formula  symmetry  case  theory  force-theorem Curie point [K]  measured
Sc2HfFe6  #141  transition: Curie  PBE force theorem, Monte Carlo  991  -
Fe3P  I-4  transition: Curie  PBE force theorem, Monte Carlo  874  Curie temperature 693 K